First-principles data

Pnma K2SO4(010) on Pm-3m BaSnO3(110) / r2SCAN+rVV10 with HSE06 band edges / barrier height for holes going from K$_{2}$SO$_{4}$ to BaSnO$_{3}$: -0.803 eV / barrier height for electrons going from BaSnO$_{3}$ to K$_{2}$SO$_{4}$: 4.19 eV
interface between Bi(0001) and SiO$_{2}$(110) (rutile type) / r2SCAN+rVV10 / film–substrate separation: 2.57 Å
Er$_{3}$Si$_{5}$/InGaP$_{2}$(001) stack / r2SCAN / areal energy density of the interface: -0.158 J m⁻²
hexagonal Ti$_{3}$Se$_{4}$(10$\bar{1}$0) deposited on tetragonal AlGaAs$_{2}$(100) [zincblende (110)] / r2SCAN+rVV10 (remark: this method failed a lab check: work of separation) / work of separation W$_{sep}$: 0.999 J m⁻²
rhombohedral ZnPdF$_{6}$(12$\bar{3}$2)/monoclinic In$_{2}$Ge$_{2}$O$_{7}$(010) / r2SCAN+rVV10 with HSE06 band edges / barrier height for holes going from ZnPdF$_{6}$ to In$_{2}$Ge$_{2}$O$_{7}$: -1.89 eV / barrier height for electrons going from In$_{2}$Ge$_{2}$O$_{7}$ to ZnPdF$_{6}$: -1.87 eV
cubic YPt$_{3}$(111)/tetragonal KAlF$_{4}$(102) stack / r2SCAN+rVV10 with HSE06 band edges (remark: this method failed a lab check: a barrier's change between two metals on one substrate) / electron Schottky barrier: 2.90 eV / hole Schottky barrier: 6.80 eV
Fm-3m Ca(111) on Fm-3m Cu(111), fit 3 / r2SCAN+rVV10 / work of separation W$_{sep}$: 2.37 J m⁻² / minimum interfacial distance: 2.65 Å / contact potential V$_{c}$: -1.65 eV
hexagonal WSe$_{2}$(0001) deposited on cubic NaF(100) / r2SCAN+rVV10 / work of separation W$_{sep}$: 0.254 J m⁻² / minimum interfacial distance: 3.21 Å / interface dipole potential: 0.162 eV